According to r2SCAN+rVV10, Zr/V(110), single adatom at a close-packed step (remark: this method missed its lab check on metal adatoms) has an E_ads(step foot) relative to the gas-phase atom (negative = exothermic) of -6.218 eV.

At the r2SCAN-D4//ωB97X-D3(BJ) level, the gas-phase protolysis Ni(dmap)2 + CH3OH → Ni(CH3O)(dmap) + Hdmap (Hdmap: 1-dimethylamino-2-propanol, dmap: 1-dimethylamino-2-propoxide) (remark: the same calculation in ωB97M-V missed its lab check on transition metals' reaction enthalpies) shows a heat of reaction ΔH at 298 K of 92.2 kJ/mol.